DFT results

Task: estimate the r2SCAN+rVV10 result for In3 cluster adsorbed on clean TiN(100) (lowest heaped or upright form).
Answer: shortest In-In distance within the cluster 2.89 Å, shortest distance to a surface N atom 2.29 Å, net Bader charge on the cluster -0.07 e, net Hirshfeld spin moment on the cluster 0.0 μB and adhesion energy against the free cluster frozen in this shape (positive if bound) 3.17 eV

Task: estimate the rev-vdW-DF2 with HSE06 band edges result for interstitial H in B4C (Cm) (with the pure elements as reservoirs) (remark: a lower state may be missing; not checked against measurements).
Answer: formation energy with Fermi level in mid gap 1.80 eV and most stable charge with Fermi level in mid gap 1 e

Task: estimate the r2SCAN+rVV10 result for the reaction Na-O + H2O → Na-OH + H-O of one molecule with one Na-O bond in amorphous Na2Si2O5 (at one 2.2 Å bond picked for a low transition state and for a low product, with the attacked Na bonded to 3 O, and the leaving O to 1 Si and 2 Na at angles of 87° and 145° to the bond) (remark: not checked against measurements; a learned potential made the glass; other bonds change too; the search is unsure in glasses with a metal).
Answer: energy of the molecule beside the bond before it reacts (relative to the free gas and the empty glass) -1.28 eV

Task: estimate the harmonic transition-state theory on optB88-vdW//rev-vdW-DF2 result for breakdown of Al(CH3)3I already adsorbed on molybdenum (110) into Al(CH3)2I* and CH3* (remark: the same calculation in rev-vdW-DF2 missed its lab check on barriers; an adsorbate has partly split; a pose with a barely broken bond is lower; a reactant or product has no intact minimum; further bonds break past the saddle).
Answer: log10 of the forward rate constant in s⁻¹ (200 °C) 8.0, log10 of the forward rate constant in s⁻¹ (300 °C) 8.8 and log10 of the forward rate constant in s⁻¹ (400 °C) 9.3

Task: estimate the HSE06 ΔSCF on r2SCAN geometries result for an O atom (neighbours In at 2.09 Å (which has 5 O), In at 2.16 Å (6 O), Zn at 2.33 Å (5 O), In at 2.38 Å (6 O); 2.59 Å from the defect) at interstitial H (charge -1; as H on metal; nearest metals Ga at 1.6 Å, Zn at 2.4 Å, In at 2.7 Å, In at 3.3 Å and In at 3.3 Å) in amorphous In-Ga-Zn oxide (In:Ga:Zn = 2:1:1) (remark: not checked against measurements; a learned potential made the glass; usually not the lowest form at this charge; without the cell's charged background, about 0.2 eV higher per unit of positive charge).
Answer: core-level O 1s binding-energy shift (relative to its element's mean in the defect-free film) -0.96 eV

Task: estimate the LAK on r2SCAN geometries result for an O vacancy (charge +1) in amorphous In-Ga-Zn-O (In:Ga:Zn = 1:3:6) (remark: not checked against measurements; a learned potential made the glass; such forms are almost never the stable ones; some sites may ionize in a larger cell).
Answer: standard deviation of the whole ESR pattern from In, Ga and H hyperfine splittings (mean over 37 sites) 88.0 mT, standard deviation of the whole ESR pattern from In, Ga and H hyperfine splittings (lowest of 37 sites) 2.6 mT, standard deviation of the whole ESR pattern from In, Ga and H hyperfine splittings (highest of 37 sites) 602.5 mT and scatter (1σ) of the standard deviation of the whole ESR pattern from In, Ga and H hyperfine splittings (over 37 sites) 124.8 mT

Task: estimate the transition-state theory on rev-vdW-DF2//r2SCAN+rVV10 result for HfI4 adsorbed on a full inhibitor layer of pyridine (bound by pyridine → C5H4N* + ½ H2; 4.7 per nm²), less one molecule per cell, on clean Cu(111) (1.48 nm² cell) (remark: not checked against measurements; the inhibitors move aside, over an unknown barrier; with estimated vibrations).
Answer: Arrhenius activation energy of molecular desorption (250 °C) 1.07 eV, log10 of the rate constant of molecular desorption in s⁻¹ (150 °C) 5.5, log10 of the rate constant of molecular desorption in s⁻¹ (250 °C) 7.9 and log10 of the rate constant of molecular desorption in s⁻¹ (350 °C) 9.5

Task: estimate the r2SCAN+rVV10//rev-vdW-DF2 result for Si2Cl6 adsorbed on Si-terminated NbSi2(10-12) precovered with 3.9 CH3O per nm² (1.53 nm² cell) (remark: the same calculation in rev-vdW-DF2 missed its lab check on clean surfaces; the surface itself rearranges; the layer rearranges into a higher form than its reference, and a lower one may exist; an adsorbed state may be short-lived; it binds differently on the clean surface).
Answer: change in adsorption energy from the clean surface (positive if weaker) -0.19 eV

Task: estimate the r2SCAN on r2SCAN+rVV10 geometries result for 2H-MoSe2:Cl (P63/mmc, 6.25% Se-site substitution, [Cl] = 2.0×10²¹ cm⁻³) (bulk layered crystal, periodic array of neutral dopants, at the undoped r2SCAN+rVV10 lattice, no spin-orbit coupling) (remark: not checked against measurements).
Answer: Fermi level above the conduction band edge (undoped host with as many electrons in rigid bands) 0.228 eV and density of states at the Fermi level (undoped host with as many electrons in rigid bands) 2e+22 per eV per cm³

Q: What does rev-vdW-DF2 give for CH3N adsorbate on Mo3Si(110), Si-terminated (remark: this method missed its lab check)?
A: The formation energy (against CH4(g), NH3(g) and H2(g)) is 0.37 eV.

Q: What does r²SCAN give for an O atom (bonded to 1 In, 2 Ga and 1 Zn; 2.87 Å from the defect) at an O vacancy holding one H (charge -1; as H on metal; the missing O was bonded to 2 In and 1 Ga; nearest metals In at 1.6 Å, In at 2.0 Å, In at 2.9 Å, In at 3.5 Å and Ga at 3.5 Å) in a-InGaZnO4 at a low density of 5.24 g/cm³ (remark: not checked against measurements; a learned potential made the glass; metals trap two of the electrons, and in HSE06 such forms are almost never as stable as charge +1; without the cell's charged background, about 0.2 eV higher per unit of positive charge; with the core hole its sign may differ)?
A: The initial-state O 1s binding-energy shift (relative to its element's mean in the defect-free film) is 0.47 eV and the initial-state O 1s binding-energy shift (relative to the same atom without the defect) is -0.09 eV.

Task: estimate the a collision-limit estimate on CCSD(T)//PBE0-D3(BJ) result for the gas-phase reaction Pb(OH) → Pb + OH (remark: not checked against measurements; spin-orbit coupling is treated only roughly).
Answer: log10 of an upper bound on the high-pressure rate constant in s⁻¹ (200 °C) -14.7, log10 of an upper bound on the high-pressure rate constant in s⁻¹ (300 °C) -9.6 and log10 of an upper bound on the high-pressure rate constant in s⁻¹ (400 °C) -6.0

Q: What does HSE give for Pt substituting for Si in zinc-blende GeSi (an ordered alloy, net spin 2 μB at charge 0 and 1 μB at charge -1) (remark: the same atoms are lower as another defect; the spin is unsure; such energies were too low in their lab check)?
A: The vertical emission energy if radiative (electron capture at charge 0) is 0.27 eV, the vertical photoionization energy (electron release from charge -1) is 0.61 eV, the vertical emission energy if radiative (hole capture at charge -1) is 0.48 eV and the vertical photoionization energy (hole release from charge 0) is 0.82 eV.

Q: What does LAK on r2SCAN geometries give for an O atom (neighbours Zn at 1.99 Å (which has 4 O), Zn at 2.02 Å (4 O), Zn at 2.07 Å (4 O), In at 2.11 Å (5 O); 2.87 Å from the defect) at an O vacancy (charge +1; the missing O was bonded to 4 In; nearest metals In at 1.9 Å, In at 2.2 Å, In at 2.7 Å, In at 2.7 Å and Zn at 3.1 Å) in amorphous In-Zn-O with In:Zn = 1:1 (remark: not checked against measurements; a learned potential made the glass; it may ionize in a larger cell; this form is never the stable one in HSE06)?
A: The isotropic ¹⁷O hyperfine coupling is -65.6 MHz, the principal ¹⁷O hyperfine value (smallest in size) is -54.7 MHz, the principal ¹⁷O hyperfine value (middle in size) is -54.7 MHz and the principal ¹⁷O hyperfine value (largest in size) is -87.4 MHz.

Q: What does PBE0-D3(BJ)//ωB97X-D3(BJ) give for the gas-phase ion-pair formation e⁻ + Hf(NMe2)2(OiPr) → Hf(NMe2)2⁺ + OiPr⁻ + e⁻ (remark: not checked against measurements)?
A: The thermochemical threshold energy at 0 K is 8.99 eV.

Q: What does DD-PBE0 give for amorphous indium gallium zinc oxide (In:Ga:Zn = 10:1:1 in atomic ratio) with interstitial chlorine (at a site where it rests at charge -1 as a chloride ion, with Cl bonded to Zn at 2.37 Å, In at 2.72 Å, Fermi level at the conduction band minimum, against ½Cl2) (remark: a learned potential made the glass; not checked against measurements; one site in one model)?
A: The formation energy (charge -1) is -1.53 eV.

Task: estimate the rev-vdW-DF2 result for NH2NH adsorbed on Rh(211) precovered with 9.4 NH per nm² (1.07 nm² cell).
Answer: net Bader charge on the adsorbate -0.19 e, work function change on adsorption -0.01 eV and highest harmonic wavenumber of the adsorbate 3405 cm-1

Task: estimate the ωB97M-V/SMD//B3LYP-D4 result for rupture of the Si–O bond of Si(OH)F2-OSiH3 (a molecular model of SiO2) on water attack assisted by 1,2-diaminoethane in aqueous medium (3 further explicit waters, etchant at 1 mol/L, associative path) (remark: this method missed its lab check).
Answer: Gibbs energy barrier at 25 °C (largest rise from the reactants or any minimum reached first, even off the path) 49.5 kJ/mol and log10 of the Eyring rate per bond in s⁻¹ (25 °C, 1 mol/L of etchant) 4.1

Task: estimate the RPBE result for the Ag_3 cluster on Ru(0001) with a 1/4 ML (2×2) O overlayer in hcp hollow sites (lowest form found, unreacted with the surface) (remark: the same calculation in r2SCAN+rVV10 missed its lab check).
Answer: binding energy per atom against isolated adatoms (positive if bound) 0.07 eV, energy to detach one atom as an isolated adatom 0.20 eV, energy per atom relative to the bulk metal 0.27 eV and binding energy per atom against free atoms (positive if bound) 1.75 eV

Q: What does r2SCAN-D4//ωB97X-D3(BJ) give for the gas-phase dissociative electron attachment e⁻ + triaz → (CH3)2CHNNNC(CH3)2⁻ + H (parent molecule: the neutral radical of the 1,3-diisopropyltriazenido ligand) (remark: not checked against measurements)?
A: The thermochemical threshold energy at 0 K is 1.39 eV.

Task: estimate the PBEsol ΔSCF on r2SCAN+rVV10 geometries result for an O atom (bonded to 3 W of the surface; one of 3 alike) of reacted O3 (split into 3 × O (on W)) on clean W(110) (coverage 0.88 per nm²) (remark: not checked against measurements; other products may be lower).
Answer: core-level O 1s binding-energy shift (relative to O bonded to O in gaseous O3, after adding the adsorbate-free surface's work function) -6.09 eV

Q: What does ωB97X-D3(BJ) give for gaseous CoS⁻ (quintet, anion of: cobalt monosulfide) (remark: a ground state's spin is unsure)?
A: The Co-S distance is 2.054 Å.

Q: What does HSE give for an adatom of Sn on free-standing monolayer 2H-WS2 (remark: such values missed their lab check)?
A: The transition level above valence band (+2/+1) is -0.15 eV, the transition level below conduction band (+2/+1) is 2.51 eV, the transition level relative to the vacuum level (+2/+1) is -6.26 eV, the transition level above valence band (+1/0) is 1.10 eV, the transition level below conduction band (+1/0) is 1.26 eV and the transition level relative to the vacuum level (+1/0) is -5.01 eV.

Q: What does harmonic transition-state theory on r2SCAN+rVV10//rev-vdW-DF2 give for the reaction CoCp(CO)2* → Co(cyclo[CCHCHCHCH])(CO)2* + H* on Al/Co-terminated CoAl(110) (remark: the same calculation in rev-vdW-DF2 missed its lab check on barriers; it probably has a faster way to split; the slab's lower magnetic state isn't used)?
A: The log10 of the backward rate constant in s⁻¹ (300 °C, per site at unit coverages) is 6.2 and the log10 of the reaction probability per collision from the gas (300 °C) is 0.0.